[DFT (r2SCAN)] Pt4Zn3Ga in #47: ρ(300 K) for 8 nm × 8 nm wire from r2SCAN = 12.9 μΩ·cm
[GW (G0W0@r2SCAN)] 3C-AlN: computed energy gap = 5.35 eV; vs measured: band gap 5.34 eV (zincblende)
[DFT (r2SCAN)] TaNbC2 in #194: computed energy gap = 0.00 eV
[DFT (r2SCAN)] NaLiYScSeS3 in #160: enthalpy of formation = -2.02 eV atom⁻¹
[HSE06+D3] Mg4SnGeS6 in #164: average volume per atom = 18.4 Å^3/atom
[DFT (r2SCAN)] Pd2Cu5Be5 in #123: median-to-maximum ratio of the plasma frequencies along the three principal axes = 1, solar-weighted absorptance of a planar surface = 20 %, visible light transmission (VLT) at 10 nm film thickness = 37 %, localised surface plasmon Q factor (−ε_1/ε_2) for 532 nm light = 1.60, reflectance at 532 nm = 75 %, difference in reflectivity between polarization directions at a wavelength of 532 nm = 7 points
[DFT (r2SCAN)] W5PtC4 in P-6m2: 58.4 nm reflectivity calculated with time-dependent DFT = 36.2 %, 30.4 nm reflectivity calculated with time-dependent DFT = 0.67 %, absorption length at 58.4 nm (TDDFT) = 4.8 nm, absorption length at 30.4 nm (TDDFT) = 15.2 nm
[r2SCAN+rVV10] LiAgSe2 in P21/c, (010) surface: surface formation energy = 0.39 J/m2
[DFT (r2SCAN)] Au2TlSb in Pmc21 (remark: with spin-orbit coupling): energy above the convex hull of competing phases = 37 meV atom⁻¹
[hybrid DFT (HSE06)] Nb2I5Br in #59: computed minimum direct energy gap = 1.35 eV, computed E_gap with SO coupling = 1.19 eV
[Boltzmann equation in PET-MAD, on a structure that the potential relaxed and DFT didn't] SrHf3Pt3CuSn3Sb in R3m, temperature: 300: relative coherence contribution to the lattice thermal conductivity at 300 K (BTE, machine-learned potential) = 2.08 %, fraction of the scattering of heat-carrying phonons arising from four-phonon (4ph) processes at 300 K in a Boltzmann transport calculation with a machine learning interatomic potential (MLIP) = 4.5 %, MLIP-BTE mean free path Λ_50 at 50% thermal conductivity accumulation at 300 K = 28.2 nm, κ_lat (a axis, 300 K, MLIP-BTE) = 6.06 W/m-K, BTE-calculated LTC along the b axis at 300 K using a machine-learning force field (MLFF) = 6.06 W/m-K, c-axis lattice thermal conductivity at 300 K from the Boltzmann transport equation with a machine-learned potential = 1.74 W/m-K
[r2SCANh] MoBO3 in R-3c: average volume per atom = 10.0 Å^3/atom
[G0W0@r2SCAN (with r2SCAN's spin-orbit coupling added)] Ra2TiSnO6 in #225: minimum vertical band gap from one-shot GW with spin-orbit coupling = 4.68 eV, computed difference between the direct and fundamental band gaps (G0W0+SOC) = 0.14 eV
[r2SCAN+U] FeSbO4 in #65, temperature: 300: r2SCAN+U BTE 4ph share of heat-carrying phonon scattering at T = 300 K = 4.1 %, Λ_50 (r2SCAN+U phonon BTE, 300 K) = 57.6 nm
[r2SCAN+U] SrCu10O6 in #5: theoretical density = 5.72 g/cm3, energy above the convex hull of competing phases = 24 meV atom⁻¹
[DFT (r2SCAN)] LiMgHf in #129: rigidity modulus = 29 GPa, modulus of elasticity in tension = 69 GPa